PET-MAD-S 1.6 (machine-learned potential) predicts that Cu4Si2TeSe5 (Cm) has an E_f of -0.32 eV atom⁻¹.

r2SCAN gives VB3 (R-3m) an E_f of -0.53 eV atom⁻¹.

r2SCAN-L predicts that Ca3OZn (Pm-3m, #221) has an E_f of -1.30 eV atom⁻¹.

PBEsol gives N3Zr4 (Cmmm, #65) an E_f of -1.74 eV atom⁻¹.

SevenNet-l3i5 (machine-learned potential) gives Ag3SiTe4 (Pmn21, #31) an E_f of -0.12 eV atom⁻¹.

LAK predicts that As4La2MnPt3 (P-4m2, #115) (spins ferromagnetic) (remark: doubtful: it includes the strain energy of another functional's geometry) has an E_f of -0.97 eV atom⁻¹.

WC predicts that Hf3CoNi2Si3 (P3m1) (remark: doubtful: it includes the strain energy of another functional's geometry) has an E_f of -0.49 eV atom⁻¹.

r2SCAN+rVV10 gives B2BaIn2O7 (Cmcm, #63) (remark: doubtful: it includes the strain energy of another functional's geometry) an E_f of -2.44 eV atom⁻¹.

PET-OMat-S (machine-learned potential) predicts that LuSi2Y (Amm2, #38) has an E_f of -0.82 eV atom⁻¹.

LDA predicts that Al2CuNi2Pd (Amm2, #38) (remark: doubtful: it includes the strain energy of another functional's geometry) has an E_f of -0.48 eV atom⁻¹.

HSE06 predicts that SrY2S3 (P-3m1) (P3m1 order with 17% unlike pairs) (remark: doubtful: it includes the strain energy of another functional's geometry) has an E_f of -2.20 eV atom⁻¹.

r2SCAN gives AlCu3Ni3Ru (R3m, #160) an E_f of 0.00 eV atom⁻¹.

optB88-vdW predicts that Cd2LaPt (Cmcm, #63) (remark: doubtful: it includes the strain energy of another functional's geometry) has an E_f of -0.67 eV atom⁻¹.

rVV10 gives AsISe (C2/m, #12) an E_f of -0.35 eV atom⁻¹.

PBEsol predicts that In4SSe5 (C2/m, #12) has an E_f of -0.45 eV atom⁻¹.

r2SCAN predicts that Cr4Ga (I4/m, #87) (remark: doubtful: the reference from which the result counts may be unsound) has an E_f of 0.19 eV atom⁻¹.

MACE-MPA-0 (machine-learned potential) gives Pr2O2Se (praseodymium oxyselenide) (P-3m1, #164) an E_f of -3.10 eV atom⁻¹.

PET-OMat-S (machine-learned potential) gives AgNi3Sn3 (Cm, #8) an E_f of -0.13 eV atom⁻¹.

vdW-DF2 predicts that Al2Nb5Ti (P-4m2, #115) has an E_f of -0.19 eV atom⁻¹.

LAK gives Ga5Al3Bi8 (R3m) (remark: doubtful: it includes the strain energy of another functional's geometry) an E_f of 0.01 eV atom⁻¹.

HSE06 predicts that Ag2Pd5Te (I4mm, #107) has an E_f of -0.28 eV atom⁻¹.

r2SCAN gives CaAg6Ga2 (P4/mmm) an E_f of -0.17 eV atom⁻¹.

Experiment gives O4TiZr (Pbcn) a formation enthalpy of -2024.1 kJ/mol (298 K). PBEsol gives O4TiZr (C2/m, #12) an E_f of -3.28 eV atom⁻¹.

MACE-MPA-0 (machine-learned potential) gives Co5Zr (Cmmm, #65) an E_f of -0.06 eV atom⁻¹.